DD-PBE0 on r²SCAN geometries predicts that interstitially incorporated Cu in amorphous MgAl2O4 (charge -1, Fermi level at mid-gap, mean over cells' lowest sites) (remark: not checked against measurements; a learned potential made the glass) has an incorporation energy relative to an isolated Cu atom of 1.60 eV.

r2SCAN meta-GGA gives Ru_Si in hexagonal TaSi2 (tantalum disilicide) [P6_222, no. 180] (rich limits set by the pure elements or spontaneous vacancies, ignoring other compounds) (remark: not checked against measurements) a defect formation energy of dissolved Ru, Ta-rich chemical potentials, bulk Ru reference of 0.81 eV and a defect formation energy of dissolved Ru, Si-rich chemical potentials, bulk Ru reference of 1.50 eV.

r²SCAN on r²SCAN+rVV10 geometries gives one N2 molecule in silicon oxycarbide (amorphous, 9 at% C, 0 at% H, model formula Si42C10O64) (at one cell's lowest site, centred 3.24 Å from the nearest atom of the undisturbed glass, closest contact N to O 3.20 Å) (remark: not checked against measurements; the glass is a bond-switching model; for the intact gas, which may also react with the glass) an insertion energy (from the gas phase, negative when bound) of -0.08 eV.

PBEsol on r²SCAN geometries predicts that an extra Ru atom in amorphous LaAlO3 (charge 0, mean over cells' lowest sites) (remark: not checked against measurements; a learned potential made the glass) has an incorporation energy with respect to bulk Ru of 3.54 eV and an incorporation energy relative to an isolated Ru atom of -4.23 eV.

optB86b-vdW on r²SCAN geometries predicts that Ag_Ti in cubic TiC (titanium monocarbide) [Fm-3m, no. 225] (rich limits set by the pure elements or spontaneous vacancies, ignoring other compounds) (remark: not checked against measurements) has a defect formation energy of dissolved Ag, Ti-rich chemical potentials, bulk Ag reference of 6.37 eV and a defect formation energy of dissolved Ag, C-rich chemical potentials, bulk Ag reference of 5.51 eV.

PBEsol on r²SCAN geometries predicts that an added copper atom in densified amorphous SiO2 (charge +2, Fermi level at mid-gap, mean over cells' lowest sites) (remark: not checked against measurements; the glass is a bond-switching model) has an incorporation energy with respect to bulk Cu of 4.75 eV and an incorporation energy relative to an isolated Cu atom of 0.68 eV.

HSE06 on r²SCAN geometries predicts that interstitially incorporated Ru in amorphous Nb2O5 (charge 0, mean over cells' lowest sites) (remark: not checked against measurements; a learned potential made the glass; the glass settled further in some cells) has an incorporation energy relative to an isolated Ru atom of -3.51 eV.

PBE0-D3(BJ) on r²SCAN+rVV10 geometries gives one H2 molecule in amorphous SiO2 of ordinary density, built by bond switching (at one cell's lowest site, centred 3.09 Å from the nearest atom of the undisturbed glass, closest contact H to O 2.74 Å) (remark: not checked against measurements; the glass is a bond-switching model) an insertion energy (from the gas phase, negative when bound) of -0.17 eV.

r2SCAN meta-GGA predicts that interstitially incorporated Li in amorphous SrTiO3 (charge +1, Fermi level at mid-gap, mean over cells' lowest sites) (remark: not checked against measurements; a learned potential made the glass) has an incorporation energy with respect to bulk Li of -2.54 eV and an incorporation energy relative to an isolated Li atom of -4.12 eV.

RPBE on r²SCAN geometries predicts that Mo_Zr in hexagonal ZrB2 (zirconium boride) [P6/mmm, no. 191] (remark: not checked against measurements; may not be converged with the cell's size) has an E_sol(Mo), μ_Mo = E_bulk(Mo), μ_Zr = E_bulk(Zr) of 2.33 eV.

RPBE on r²SCAN geometries predicts that Pt_Zr in cubic ZrN (zirconium mononitride) [Fm-3m, no. 225] (rich limits set by the pure elements or spontaneous vacancies, ignoring other compounds) (remark: not checked against measurements) has a defect formation energy of dissolved Pt, Zr-rich chemical potentials, bulk Pt reference of 4.58 eV and a defect formation energy of dissolved Pt, N-rich chemical potentials, bulk Pt reference of 2.61 eV.

PBE0-D3(BJ) on r²SCAN+rVV10 geometries gives one Ar atom in hydrogenated amorphous carbon (a-C:H) with 36% H (modelled as C96H54) (at one cell's lowest site, centred 2.35 Å from the nearest atom of the undisturbed glass, closest contact Ar to H 2.44 Å) (remark: not checked against measurements; the glass is a bond-switching model) an insertion energy (from the gas phase, negative when bound) of 0.32 eV.

PBEsol on r²SCAN geometries predicts that Cu_i in hexagonal WC (tungsten monocarbide) [P-6m2, no. 187] (remark: not checked against measurements) has an E_sol(Cu) vs. bulk Cu of 6.34 eV.

r2SCAN meta-GGA predicts that an extra Nb atom in amorphous Ta2N (relaxed from the largest voids, mean over sites) (remark: not checked against measurements; a learned potential made the glass; the glass settled further at some sites) has an incorporation energy with respect to bulk Nb of -0.25 eV.

DD-PBE0 on r²SCAN geometries predicts that an added Cu atom in a-SiCN:H (H content 21 at.%) (charge +2, Fermi level at mid-gap, mean over cells' lowest sites) (remark: not checked against measurements; the glass is a bond-switching model; the guest binds to a flaw of the glass in some cells; an electronic state is unsure; the glass settled further in some cells) has an incorporation energy relative to an isolated Cu atom of -0.16 eV.

HSE06 on r²SCAN geometries predicts that a single Ru interstitial in amorphous SiOₓ, x = 1.5 (charge 0, mean over cells' lowest sites) (remark: not checked against measurements; the glass is a bond-switching model) has an incorporation energy relative to an isolated Ru atom of -4.08 eV.

PBEsol on r²SCAN geometries predicts that Fe on Al's site in RuAl [Pm-3m] (rich limits set by the pure elements or spontaneous vacancies, ignoring other compounds) (remark: not checked against measurements) has a defect formation energy of dissolved Fe, Ru-rich chemical potentials, bulk Fe reference of 0.11 eV and a defect formation energy of dissolved Fe, Al-rich chemical potentials, bulk Fe reference of 1.37 eV.

r2SCAN meta-GGA predicts that Ti_Si in orthorhombic NiSi (nickel monosilicide) [Pnma, no. 62] (remark: not checked against measurements) has an E_sol(Ti), μ_Ti = E_bulk(Ti), μ_Si = E_bulk(Si) of 0.54 eV.

r²SCAN on r²SCAN+rVV10 geometries predicts that one Kr atom in Si27C18O45H54 supercell representing low-k OSG (SiCOH) with 2 terminal methyls per 3 Si (at one cell's lowest site, centred 3.12 Å from the nearest atom of the undisturbed glass, closest contact Kr to H 3.15 Å) (remark: not checked against measurements; the glass is a bond-switching model) has an insertion energy (from the gas phase, negative when bound) of -0.07 eV.

r²SCAN+rVV10 on rescaled r²SCAN geometries gives F trapped at a vacancy of Al in PtAl2 [Fm-3m] (F next to 2 Al, one Pt atom moved from its own site to a site of Al, including the vacancy's formation, F taken from F2 gas, removed Al referred to the pure element) (remark: not checked against measurements) a dissolution energy neglecting zero-point vibrations of -0.40 eV and a ZPE-corrected solution energy (ZPE from r2SCAN) of -0.39 eV.

r²SCAN+rVV10 on r²SCAN geometries gives interstitially incorporated Ge in amorphous Al2O3 (charge +3, Fermi level at mid-gap, mean over cells' lowest sites) (remark: not checked against measurements; a learned potential made the glass) an incorporation energy with respect to bulk Ge of 3.11 eV and an incorporation energy relative to an isolated Ge atom of -0.95 eV.

optB86b-vdW on r²SCAN geometries predicts that Mo_Si in cubic CoSi2 (cobalt disilicide) [Fm-3m, no. 225] (remark: not checked against measurements) has an E_sol(Mo), μ_Mo = E_bulk(Mo), μ_Si = E_bulk(Si) of 0.68 eV.

r2SCAN meta-GGA gives Cu_C in cubic TaC (tantalum monocarbide) [Fm-3m, no. 225] (remark: not checked against measurements) an E_sol(Cu), μ_Cu = E_bulk(Cu), μ_C = E(diamond) of 3.39 eV.

PBE0-D3(BJ) on r²SCAN+rVV10 geometries gives one CH4 molecule in organosilicate glass (SiCOH) with CH2 as a quarter of its bridges (modelled as Si32C16O48H32) (at one cell's lowest site, centred 3.17 Å from the nearest atom of the undisturbed glass, closest contact H to H 2.69 Å) (remark: not checked against measurements; the glass is a bond-switching model) an insertion energy (from the gas phase, negative when bound) of -0.32 eV.